First-principles data

| Formula | Symmetry | Case | Functional | Longitudinal elastic constant cl (input to AMSET) [GPa] |
|---|---|---|---|---|
| BiZn2Sb3 | No. 76 | temperature: 600, bands: hse06, carriers: electrons, doping: 19 | strained cells' stresses (r²SCAN+rVV10) | 73 |
| marcasite-type OsSb2 | - | temperature: 300, bands: hse06, carriers: electrons, doping: 19 | strained cells' stresses (r²SCAN) | 271 |
| CuPt-ordered GaInP2 | - | - | strained cells' stresses (r²SCAN) | 133 |
| AgGaO2 | Pna21 | - | strained cells' stresses (r²SCAN) | 133 |
| Cd2SbAs | No. 29 | temperature: 600, carriers: electrons, doping: 19 | strained cells' stresses (r²SCAN+rVV10) | 87 |
| BaCdZnSb2 | Pnma | temperature: 600, bands: hse06, carriers: electrons, doping: 19 | strained cells' stresses (r²SCAN+rVV10) | 68 |
| Sb2Te3 | P-3m1 | temperature: 300, bands: hse06, carriers: holes, doping: 19 | strained cells' stresses (r²SCAN+rVV10) | 51 |
| GaAg2BO4 | No. 82 | - | strained cells' stresses (r²SCAN) | 198 |
| HgTe6 | No. 5 | - | strained cells' stresses (r²SCAN+rVV10) | 42 |
| Sn6Ge7Te10S3 | No. 146 | temperature: 300, bands: hse06, carriers: holes, doping: 19 | strained cells' stresses (r²SCAN+rVV10) | 62 |
| wurtz-stannite CdAg2GeS4 | - | temperature: 900, bands: hse06, carriers: holes, doping: 19 | strained cells' stresses (r²SCAN) | 80 |
| sulvanite-type TaCu3Te4 | - | temperature: 300, bands: hse06, carriers: electrons, doping: 19 | strained cells' stresses (r²SCAN+rVV10) | 71 |
| Al2GaInSb4 | No. 82 | temperature: 900, bands: hse06, carriers: electrons, doping: 19 | strained cells' stresses (r²SCAN+rVV10) | 94 |
| Bi2Au3Lu3Sb2 | No. 199 | temperature: 600, bands: hse06, carriers: holes, doping: 19 | strained cells' stresses (r²SCAN+rVV10) | 144 |
| TaAu2CuTe4 | No. 111 | temperature: 600, bands: hse06, carriers: electrons, doping: 19 | strained cells' stresses (r²SCAN) | 57 |
| BiHgBaNa | No. 216 | temperature: 300, bands: hse06, carriers: holes, doping: 19 | strained cells' stresses (r²SCAN+rVV10) | 43 |
| Sn2TeSe | No. 14 | temperature: 600, bands: hse06, carriers: electrons, doping: 19 | strained cells' stresses (r²SCAN+rVV10) | 49 |
| TaCu3Te3Se | No. 160 | temperature: 600, bands: hse06, carriers: electrons, doping: 19 | strained cells' stresses (r²SCAN) | 67 |
| Cd2Te3O8 | No. 5 | - | strained cells' stresses (r²SCAN) | 47 |
| AuBa2P | No. 225 | temperature: 600, carriers: holes, doping: 19 | strained cells' stresses (r²SCAN+rVV10) | 78 |
| Se2S | No. 5 | - | strained cells' stresses (r²SCAN) | 22 |
| AgScTe2 | P3m1 | temperature: 900, bands: hse06, carriers: electrons, doping: 19 | strained cells' stresses (r²SCAN) | 71 |
| SnCu2BaTe4 | No. 152 | temperature: 600, bands: hse06, carriers: electrons, doping: 19 | strained cells' stresses (r²SCAN+rVV10) | 61 |
| WLuB4 | No. 55 | temperature: 600, bands: hse06, carriers: holes, doping: 19 | strained cells' stresses (r²SCAN) | 508 |